Computed values

r2SCAN+rVV10 predicts that the reaction SiCl4(g) → SiCl3* + Cl* (dissociative adsorption; SiCl3 goes to the Si rest atom and Cl to the Si adatom) at an adatom and the nearest rest atom (bare Si and bare Si) on clean Si(111)-2×2 with adatoms (1.54 nm² cell) (remark: the saddle may be that of another motion) has a zero-point correction to the activation barrier (from the adsorbed state) of -0.01 eV and a zero-point correction to the transition-state energy (relative to the separated reactants) of 0.00 eV. r2SCAN+rVV10 gives the ligand transfer F* + SiHCl(CH3)2 → H* + SiFCl(CH3)2, which hands H to a top Si atom (originally bonded to 3 O and 1 F) on α-cristobalite SiO₂(101) at a surface fluorine density of 4.9 nm⁻² (1.63 nm² cell) a zero-point correction to the activation barrier (from the adsorbed state) of 0.00 eV, a zero-point correction to the transition-state energy (relative to the separated reactants) of 0.03 eV, a zero-point correction to the adsorption energy before reaction of 0.02 eV and a zero-point correction to the reaction energy (from the separated reactants to the separated products) of 0.01 eV. r2SCAN+rVV10 predicts that the reaction Ga(C2H5)3(g) → Ga(C2H5)2* + C2H5* (dissociative adsorption; Ga(C2H5)2 goes to the Ge rest atom and C2H5 to the Ge adatom) at an adatom and the nearest rest atom (bare Ge and bare Ge) on clean Ge(111)-(2×2) with adatoms (1.66 nm² cell) has a zero-point correction to the activation barrier (from the adsorbed state) of -0.02 eV, a zero-point correction to the transition-state energy (relative to the separated reactants) of -0.03 eV, a zero-point correction to the adsorption energy before reaction of -0.01 eV and a zero-point correction to the reaction energy (from the separated reactants to the product) of 0.03 eV.